Calculated properties

| compound | space group | case | theory | remark | result |
|---|---|---|---|---|---|
| GaInAsSb | P3m1, No. 156 | neutral V_Ga center (next to 4 As), simulation box of 36 atoms | r2SCAN+rVV10 | doubtful: the moment doesn't fit the electron count, so bands are partly filled on this k-mesh | total magnetic moment per cell 1.492 μ_B; largest on-site spin moment 0.174 μ_B |
| SiGe5N8 | Pm, No. 6 | neutral V_N center (site 1 of 8), simulation box of 28 atoms | r²SCAN | - | total magnetic moment per cell 1 μ_B; largest on-site spin moment 0.219 μ_B |
| In2GaAlP4 | R3m, No. 160 | Hg_Al center, 1-in-4 replacement | r²SCAN | doubtful | total magnetic moment per cell 0.411 μ_B; largest on-site spin moment 0.037 μ_B |
| CsKH2 | R-3m, No. 166 | Ba_Cs center, 1-in-7 replacement | PBE+D3 | doubtful: the k-mesh, or the interpolation on it, may be too coarse | total magnetic moment per cell 0.396 μ_B; largest on-site spin moment 0.113 μ_B |
| Li8TiO6 | P6_3cm, No. 185 | neutral V_Li center (5-fold site), simulation box of 30 atoms | PBEsol | doubtful: the moment doesn't fit the electron count, so bands are partly filled on this k-mesh | total magnetic moment per cell 0.805 μ_B; largest on-site spin moment 0.295 μ_B |
| 3C-SiC | F-43m, No. 216 | neutral Li_i center, simulation box of 54 atoms | PBEsol | doubtful | total magnetic moment per cell 0.000 μ_B; largest on-site spin moment 0.000 μ_B |
| hexagonal ScAl$_{2}$N$_{3}$ | P6$_{3}$mc, hexagonal | Hg on the Sc site, 1-in-6 replacement | AM05 | - | total magnetic moment per cell 1 μ_B; largest on-site spin moment 0.237 μ_B |
| Ce2YO3 | P-3m1, No. 164 | Gd_Y center, 1-in-4 replacement | PBEsol | - | total magnetic moment per cell 6.779 μ_B; largest on-site spin moment 6.730 μ_B |
| Bi3V3N8 | Pm, No. 6 | neutral native vanadium interstitial, simulation box of 28 atoms | SCAN | - | total magnetic moment per cell 1 μ_B; largest on-site spin moment 0.523 μ_B |
| InGaN2 | P3m1, No. 156 | neutral Ga_i center, simulation box of 48 atoms | PBEsol | doubtful: the moment doesn't fit the electron count, so bands are partly filled on this k-mesh | total magnetic moment per cell 0.877 μ_B; largest on-site spin moment 0.122 μ_B |
| Cs2PtF6 | Fm-3m, No. 225 | O_F center, 16.7% O doping | AM05 | - | total magnetic moment per cell 1 μ_B; largest on-site spin moment 0.482 μ_B |
| LiC | Immm, No. 71 | N_C center, 1-in-16 doping, with -1.5% equibiaxial strain parallel to (100) | mBJ | doubtful | total magnetic moment per cell 0.185 μ_B; largest on-site spin moment 0.024 μ_B |
| scheelite HfGeO4 | - | neutral V_Ge center, simulation box of 24 atoms | PBE | - | total magnetic moment per cell 4 μ_B; largest on-site spin moment 0.647 μ_B |
| HfTiO4 | I-4m2 | neutral O vacancy (next to 1 Hf and 2 Ti), 30-atom cell | PBEsol+U | - | total magnetic moment per cell 2 μ_B; largest on-site spin moment 0.419 μ_B |
| As2Se3 | - | neutral As_Se center (site 1 of 2) in a sheet, simulation box of 30 atoms | RPBE | - | total magnetic moment per cell 1 μ_B; largest on-site spin moment 0.221 μ_B |
| willemite-II Si3N4 | I-43d | Ge substituting for N, 1 in 16 | SCAN | - | total magnetic moment per cell 1 μ_B; largest on-site spin moment 0.312 μ_B |
| AlGa5Se6 | - | neutral Se_Ga center (site 3 of 3) in a sheet, simulation box of 36 atoms | PBE | - | total magnetic moment per cell 1 μ_B; largest on-site spin moment 0.224 μ_B |
| GeSiO4 | Cmmm, No. 65 | N_O center (next to 2 Ge and 1 Si), 1-in-16 replacement | PBEsol | - | total magnetic moment per cell 1 μ_B; largest on-site spin moment 0.288 μ_B |
| LiAlS2 | R3m, No. 160 | neutral V_Al center, simulation box of 28 atoms | PBE+D3(BJ) | - | total magnetic moment per cell 1 μ_B; largest on-site spin moment 0.448 μ_B |
| W2Mo2Se7Te | P3m1 | In substituting for Mo (next to 6 Se), 1 in 6 | LDA | doubtful | total magnetic moment per cell 0.001 μ_B; largest on-site spin moment 0.001 μ_B |
| MgZn5O6 | Cm, No. 8 | Ag_Zn center (site 5 of 5), 1-in-15 replacement | revPBE+D3(BJ) | - | total magnetic moment per cell 1 μ_B; largest on-site spin moment 0.279 μ_B |
| La3YO6 | Cm, No. 8 | N_O center (site 5 of 6), 16.7% N doping | PBEsol | - | total magnetic moment per cell 1 μ_B; largest on-site spin moment 0.448 μ_B |
| HfGe2SiO8 | Cmmm, No. 65 | neutral V_Ge center, simulation box of 24 atoms | PBEsol | doubtful: the moment doesn't fit the electron count, so bands are partly filled on this k-mesh | total magnetic moment per cell 2.532 μ_B; largest on-site spin moment 0.514 μ_B |
| NiO | R-3m | Cu substituting for Ni, 1 in 14 | PBE | - | total magnetic moment per cell 1 μ_B; largest on-site spin moment 1.335 μ_B |
| Ga2AlP3 | P3m1 | neutral Ga vacancy (site 1 of 2), 24-atom cell | PBEsol | doubtful | total magnetic moment per cell 0.000 μ_B; largest on-site spin moment 0.000 μ_B |
| MgGeN2 | P3m1, No. 156 | neutral V_Mg center, simulation box of 36 atoms | PBEsol | - | total magnetic moment per cell 2 μ_B; largest on-site spin moment 0.383 μ_B |
| Ca2NBr | R-3m, No. 166 | neutral Br_i center, biaxially strained by +2.25% in the (0001) plane (ordered-cell indices), supercell of 28 atoms | r²SCAN | - | total magnetic moment per cell 1 μ_B; largest on-site spin moment 0.527 μ_B |
| zinc-blende CdSe | F-43m | neutral Cd vacancy, 32-atom cell | PBE+D4 | doubtful | total magnetic moment per cell 0.000 μ_B |
| α-Ga4GeO8 | - | Zn_Ga center (6-fold site), 1-in-8 replacement | PBE | - | total magnetic moment per cell 0.999 μ_B; largest on-site spin moment 0.157 μ_B |
| MgTiO3 | C2/m, No. 12 | neutral V_Ti center, simulation box of 30 atoms | r²SCAN | doubtful | total magnetic moment per cell 4 μ_B; largest on-site spin moment 1.041 μ_B |
| BiBr3 | P-31m, No. 162 | Te_Br center, 8.33% Te doping | PBE+D3(BJ) | - | total magnetic moment per cell 1 μ_B; largest on-site spin moment 0.437 μ_B |
| HfTi2VO8 | Cmm2, No. 35 | neutral v_O center (site 4 of 4), simulation box of 24 atoms | HSE06 | - | total magnetic moment per cell 4 μ_B; largest on-site spin moment 1.450 μ_B |